Computed values

tetragonal Al2MgTe4 (space group I-4), temperature: 300 by Boltzmann equation in PET-MAD, on a structure that the potential relaxed and DFT didn't => directionally averaged lattice contribution to the thermal conductivity at 300 K (MLFF + BTE) 5.50 W/mK, lattice thermal conductivity along the most conductive direction at 300 K from the Boltzmann transport equation with a machine-learned potential 6.59 W/mK, smallest principal value of the MLIP-based BTE lattice thermal conductivity tensor at 300 K 4.96 W/mK, κ_L,max/κ_L,min at 300 K (MLIP, BTE) 1.33, mean phonon thermal conductivity κ_ph at 300 K for isotopically pure material (Boltzmann transport, machine-learned force field) 5.69 W/mK, mode-averaged relative phonon linewidth ⟨Γ/ω⟩ (MLFF + BTE, 300 K) 0.70 %
monoclinic ordered MgGe0.5Si0.5N2 (space group Pc), temperature: 300 by Boltzmann equation in PET-MAD, on a structure that the potential relaxed and DFT didn't => directionally averaged lattice contribution to the thermal conductivity at 300 K (MLFF + BTE) 49.99 W/mK, lattice thermal conductivity along the most conductive direction at 300 K from the Boltzmann transport equation with a machine-learned potential 52.92 W/mK, smallest principal value of the MLIP-based BTE lattice thermal conductivity tensor at 300 K 47.57 W/mK, κ_L,max/κ_L,min at 300 K (MLIP, BTE) 1.11, mean phonon thermal conductivity κ_ph at 300 K for isotopically pure material (Boltzmann transport, machine-learned force field) 53.55 W/mK, mode-averaged relative phonon linewidth ⟨Γ/ω⟩ (MLFF + BTE, 300 K) 0.44 %
Ag2Ga2TeS3 (space group C2), temperature: 300 by Boltzmann equation in PET-MAD, on a structure that the potential relaxed and DFT didn't => directionally averaged lattice contribution to the thermal conductivity at 300 K (MLFF + BTE) 0.68 W/mK, lattice thermal conductivity along the most conductive direction at 300 K from the Boltzmann transport equation with a machine-learned potential 0.74 W/mK, smallest principal value of the MLIP-based BTE lattice thermal conductivity tensor at 300 K 0.65 W/mK, κ_L,max/κ_L,min at 300 K (MLIP, BTE) 1.14, mean phonon thermal conductivity κ_ph at 300 K for isotopically pure material (Boltzmann transport, machine-learned force field) 0.68 W/mK, mode-averaged relative phonon linewidth ⟨Γ/ω⟩ (MLFF + BTE, 300 K) 4.43 %
tetragonal S4SnZn2 (space group I-4), temperature: 300 by Boltzmann equation in PET-MAD, on a structure that the potential relaxed and DFT didn't => directionally averaged lattice contribution to the thermal conductivity at 300 K (MLFF + BTE) 9.62 W/mK, lattice thermal conductivity along the most conductive direction at 300 K from the Boltzmann transport equation with a machine-learned potential 9.85 W/mK, smallest principal value of the MLIP-based BTE lattice thermal conductivity tensor at 300 K 9.50 W/mK, κ_L,max/κ_L,min at 300 K (MLIP, BTE) 1.04, mean phonon thermal conductivity κ_ph at 300 K for isotopically pure material (Boltzmann transport, machine-learned force field) 10.01 W/mK, mode-averaged relative phonon linewidth ⟨Γ/ω⟩ (MLFF + BTE, 300 K) 1.10 %
cubic Ga2O4Zn (space group Fd-3m), temperature: 300, grain: 20 by Boltzmann equation in PET-MAD, on a structure that the potential relaxed and DFT didn't => directionally averaged lattice contribution to the thermal conductivity at 300 K (MLFF + BTE) 21.23 W/mK, lattice thermal conductivity along the most conductive direction at 300 K from the Boltzmann transport equation with a machine-learned potential 21.23 W/mK, smallest principal value of the MLIP-based BTE lattice thermal conductivity tensor at 300 K 21.23 W/mK, κ_L,max/κ_L,min at 300 K (MLIP, BTE) 1.00, mean phonon thermal conductivity κ_ph at 300 K for isotopically pure material (Boltzmann transport, machine-learned force field) 21.60 W/mK, mode-averaged relative phonon linewidth ⟨Γ/ω⟩ (MLFF + BTE, 300 K) 1.60 %; vs experimental value: thermal conductivity 22.1 W/(m K) (spinel, single crystal, 298 K)